Simulation summary

- iridium (Ir) [Fm-3m], manganese replacing iridium at the pure edge (1/2)⟨110⟩ dislocation, slip vector 1/2⟨110⟩ on (111), line sense along ⟨112⟩, one defect per 9.4 Å of dislocation length: GGA-PBEsol dNN(Mn) at the dislocation core 2.51 Å, Löwdin atomic charge of Mn at the dislocation core 0.39 e, Hirshfeld moment on the Mn atom at the dislocation core 2.27 μ_B, distance of the lowest-energy site from the dislocation core centre 1.5 Å, excess Voronoi cell volume at its preferred segregation site in the solute-free core -1.8 %
- gallium nitride (GaN) [P63mc], Mn substituting for Ga at a mixed (a+c) threading dislocation, 1/3⟨11-23⟩(1-100) slip system, dislocation line along [0001], lowest-energy core configuration found, 1 defect per 10.4 Å of dislocation length: r²SCAN nearest-neighbour distance of Mn in the bulk, charge state 0 1.92 Å, Löwdin charge of Mn in the bulk, charge state 0 1.42 e, Hirshfeld moment on the Mn atom in the bulk crystal (q = 0) 3.55 μ_B, ΔV_rel (bulk, q = 0) 1.3 Å³
- gold (Au) [Fm-3m], Mn_Au at the 60° 1/2⟨110⟩ dislocation, slip vector 1/2⟨110⟩ on (111), line sense along ⟨110⟩, one defect per 8.7 Å of dislocation length: GGA-PBEsol dNN(Mn) at the dislocation core 2.77 Å, Löwdin atomic charge of Mn at the dislocation core 0.51 e, Hirshfeld moment on the Mn atom at the dislocation core 3.97 μ_B, distance of the lowest-energy site from the dislocation core centre 6.4 Å, excess Voronoi cell volume at its preferred segregation site in the solute-free core -0.7 %
- molybdenum (Mo) [Im-3m], manganese replacing molybdenum at the pure edge (1/2)⟨111⟩ dislocation, slip vector 1/2⟨111⟩ on (110), line sense along ⟨112⟩, one defect per 7.7 Å of dislocation length: GGA-PBEsol distance between Mn and its closest neighboring atom in the bulk 2.7 Å, Löwdin charge of Mn in the bulk 0.42 e, local magnetic moment of Mn in the bulk host (Hirshfeld partitioning) 2.10 μ_B